MgBe3Te4 [Pm] (temperature: 300, carriers: holes, doping: 19) was studied in r2SCAN meta-GGA, where its p-type power factor anisotropy at 300 K (AMSET, best-axis peak over worst-axis value at the same doping) equals 1.1, its figure of merit zT at 300 K and optimal hole doping, using an assumed value of κl equals 0.27, its deformation potential E_def of the valence band equals 2.1 eV and its ε_inf specified in the AMSET settings equals 6.4.
Si3As2S3 [Imm2] (temperature: 300, carriers: holes, doping: 19) was studied in r2SCAN meta-GGA, where its p-type power factor anisotropy at 300 K (AMSET, best-axis peak over worst-axis value at the same doping) equals 10.3, its figure of merit zT at 300 K and optimal hole doping, using an assumed value of κl equals 0.29, its deformation potential E_def of the valence band equals 3.3 eV and its ε_inf specified in the AMSET settings equals 7.4.
Within r2SCAN meta-GGA, Al2GeO5 [Cmcm] (temperature: 300, carriers: holes, doping: 19) is found to have a p-type power factor anisotropy at 300 K (AMSET, best-axis peak over worst-axis value at the same doping) of 1.2, a figure of merit zT at 300 K and optimal hole doping, using an assumed value of κl of 0.37, a deformation potential E_def of the valence band of 1.3 eV, an ε_inf specified in the AMSET settings of 3.2 and a static dielectric constant εs (AMSET input) of 11.7.